DFT results

YFeRh$_4$Ga$_2$ (space group P4/mmm) was studied in DFT-r2SCAN, where its bulk resistivity times mean free path along the axis where the product is largest equals 39.1 ×10⁻¹⁶ Ω m² and its spin polarization of the current equals 49 %.
Ca$_3$Au$_8$Si$_3$ (space group C2/m) was studied in DFT-r2SCAN, where its bulk resistivity times mean free path along the axis where the product is largest equals 26.1 ×10⁻¹⁶ Ω m².